clean GaN(10-10) surface, reaction NH2N(CH3)2(g) → NH2* + N(CH3)2* (dissociative adsorption; NH2 goes to the N atom and N(CH3)2 to the Ga atom) at two top atoms that surface each other across a trough (bare Ga and bare N), slab model with a 1.32 nm² lateral cell by RPBE//r²SCAN+rVV10 (remark: not checked against measurements) => reactant adsorption energy (negative if bound) -1.05 eV, overall reaction energy, from the separated reactants to the product -0.33 eV
sphalerite-type GaN with Er occupying 33.3% of the cation sublattice, fully relaxed, single Ga32Er16N48 SQS by HSE06 on r²SCAN+rVV10 geometries (remark: this method missed its lab check; 4f levels left out) => theoretical VBM–CBM gap (counting any defect levels) 3.0 eV
system of two uncharged Mo atoms in free space, lowest electronic state found, relative to the separated-atom limit by scalar-relativistic Hartree-Fock (remark: not checked against measurements) => two-body interaction energy at 0.3 Å separation 10545.2 eV, two-body interaction energy at 0.35 Å separation 7175.7 eV, two-body interaction energy at 0.4 Å separation 5098.9 eV, two-body interaction energy at 0.45 Å separation 3572.7 eV, two-body interaction energy at 0.5 Å separation 2573.0 eV, two-body interaction energy at 0.6 Å separation 1450.1 eV
Cu2O(100) with 5.6 bridging OH/nm² (model of native copper oxide), reaction Ru(tmm)(CO)3 → Ru(tmm)(CO)2* + CO (Ru(tmm)(CO)3 = tricarbonyl(trimethylenemethane)ruthenium) at a full inhibitor layer of aniline (bound by aniline + OH* → C6H6N* + H2O; 4.2 per nm²), less one molecule per cell,, 1.43 nm² surface unit cell, gas-phase pressure of 10 Pa by transition-state theory on HSE06-D3(BJ)//r²SCAN+rVV10 (remark: not checked against measurements; from a constrained structure, not a true saddle; with estimated vibrations) => log₁₀ of the net reaction rate per surface site (s⁻¹) at 150 °C, side reactions ignored -22.2, log₁₀ of the net reaction rate per surface site (s⁻¹) at 250 °C, side reactions ignored -18.2, log₁₀ of the net reaction rate per surface site (s⁻¹) at 350 °C, side reactions ignored -15.5
2×1 reconstruction of Si(100) with one OH and one H coadsorbed on each dimer and OH at the same end of every dimer in a row, reaction MoO2Cl2 → MoOCl2(H)* + O* (in which the surface's Si-Si bond parts, with what it took from the surface in brackets), 1.18 nm² of surface per supercell by r²SCAN+rVV10 => O–Si separation at the saddle point for the bond that forms 1.74 angstrom, transition-state distance of the cleaved Si-Si bond 2.61 angstrom, lower bound on the imaginary frequency of the transition state 83 cm⁻¹
amorphous TiO2 with 4.1×10¹⁴ OH/cm², dichlorobis(cyclopentadienyl)hafnium adsorbed, 1.46 nm² surface unit cell, gas-phase pressure of 10 Pa by transition-state theory on ωB97M-V//r²SCAN+rVV10 (remark: not checked against measurements; one patch of a glass that a learned potential made) => lg θeq for molecular adsorption at 250 °C, with no reactions considered -1.5
Si–O bond cleavage at SiF2-O in the SiF2O(SiH2O)2 ring (a cluster model of strained SiO2) by H3PO4 in aqueous solution, associative attack at 1 molar etchant, with 3 more water molecules included explicitly by PBE0-D3(BJ)/SMD//B3LYP-D4 (remark: this method missed its lab check; the change with temperature is unreliable) => log10 of the per-bond transition state theory rate in s⁻¹ at 80 °C in 1 M etchant 4.3, log10 of the per-bond transition state theory rate in s⁻¹ at 160 °C in 1 M etchant 3.9
adsorbate-free monoclinic HfO2(-111) surface, ordered monolayer of the phosphonic acid C11H26NO3P (R-PO(OH)2 → RPO3H* + H*, R = 11-aminoundecyl, H* on a surface anion) by BEEF-vdW on rev-vdW-DF2 geometries (remark: not checked against measurements; a small difference, which magnifies errors; at one density or more, a proton has passed between the heads, so the equation gives their average form; at one density or more, protons moved, so the layer isn't quite the equation's product) => energy change per molecule added on taking the packing density from 2.29 to 4.58 per nm² (negative if energy is released) -1.5 eV
bare Mo(110) versus amorphous SiO2 with 4.1 OH per nm², initial uptake of MoCl5 after the inhibitor acetylacetone (enol) (100 Pa; a layer with a one-molecule gap in each cell wherever it stays), precursor at 10 Pa by transition-state theory on rev-vdW-DF2//r²SCAN+rVV10 (no better than guessing on published processes) (remark: this method missed its lab check on sticking probabilities; first steps on ideal surfaces, not a film's selectivity; one patch of a glass that a learned potential made; the slab has a lower form; this approach missed its lab check on selectivity; uptake on Mo(110) may be too high; uptake on SiO2 may be too low) => log10 of the relative uptake rate on Mo(110) versus SiO2 at 250 °C 2.0, log10 of the relative uptake rate on Mo(110) versus SiO2 at 400 °C 2.5
(0001) face of ruthenium with 25% of its hcp hollows filled by oxygen in a 2×2 superstructure, surface Ru atom (bonded to O and 9 Ru, and to S of the adsorbate; 1.1 Å below the adsorbate-free surface's top heavy atom) beside intact adsorbed COS, surface concentration Γ = 0.99 nm⁻² by r²SCAN on r²SCAN+rVV10 geometries (remark: partly dissociated, with a bond stretched by over 18%; at best metastable, as a reacted form is lower) => Q_Bader of Ru (ground state) 0.29 e, Q_Bader of Ru (final state, incl. core-hole charge) -0.02 e
Si0.5Ge0.5(100), with OH on each dimer's Si and H on its Ge, on alternate sides of the row, reaction OH* + BuSH → SBu* + H2O (BuSH = butanethiol), 1.22 nm² of surface per supercell by ωB97M-V//r²SCAN+rVV10 (remark: r2SCAN+rVV10 missed its lab check on barriers; one random arrangement of the alloy) => ETS − EIS, with the adsorbed state as initial state (IS) 1.45 eV, transition-state energy relative to the separated reactants 0.79 eV
the aqueous cleavage of the Si-Si bond of Si(SiH3)(PH2)(OH)-SiH3 (a cluster model of silicon with phosphorus) by F⁻, 3 further explicit waters, etchant at 1 mol/L, associative path by ωB97M-V/C-PCM//B3LYP-D4 (remark: this method missed its lab check) => G(reactant complex) − G(separated reactants) at 25 °C 22.2 kJ/mol, Gibbs free energy of the first transition state (Si-F bond formation) relative to the separated reactants at 25 °C 35.0 kJ/mol, Gibbs free energy of the first intermediate (adduct) relative to the separated reactants at 25 °C 24.6 kJ/mol, ΔG(separated reactants → TS2) for Si–Si bond cleavage at 25 °C 58.7 kJ/mol, ΔG of the second intermediate vs. separated reactants (bond broken, new group bound to the center, 25 °C) 40.1 kJ/mol, ΔG(separated reactants → H-transfer TS3) at 25 °C 48.2 kJ/mol
amorphous InGaZnO4 of low density (5.53 g/cm³), O atom (bonded to 3 In and 1 Ga; 3.41 Å from the defect) at an O vacancy holding two H (charge +2; as one H on metal and a hydroxyl; the missing O was bonded to 1 In, 1 Ga and 1 Zn; nearest metals Zn at 1.9 Å, In at 2.1 Å, Ga at 2.7 Å, Zn at 3.4 Å and Zn at 3.4 Å) by HSE06 on r²SCAN geometries (remark: such values missed their lab check; a learned potential made the glass) => NQCC C_Q for ¹⁷O 2.00 MHz
gaseous VCl3(SMe), name: trichloro(methanethiolato)vanadium by ωB97X-D3(BJ) => Hirshfeld spin population on the methanethiolato ligand -0.07
W(110) (clean surface), reaction HfCp(NMe2)3 → C11H22HfN3* + H* (by C-H scission; HfCp(NMe2)3 = (cyclopentadienyl)tris(dimethylamido)hafnium) at a full inhibitor layer of aniline (bound by aniline → C6H6N* + ½ H2; 2.0 per nm²), 1.48 nm² of surface per supercell by optB88-vdW//r²SCAN+rVV10 (remark: not checked against measurements; its electronic state is in doubt) => ETS − EIS, with the adsorbed state as initial state (IS) 0.79 eV
amorphous SiO2 with 4.1 OH per nm², F atom (in F4W; bonded to W; one of 4 alike) of the adsorbed product of the step O-H* + O-WF5* → (O)2WF4* + HF (earlier: WF6 binds at O-H and loses F as HF), coverage 0.69 per nm² by PBEsol ΔSCF on r²SCAN+rVV10 geometries (remark: not checked against measurements; one small patch, and a learned potential made the glass; the surface is metastable, as it has a lower form; the product may have lower forms) => F 1s XPS chemical shift referenced to the F atom bonded to W in the free WF6 molecule -1.95 eV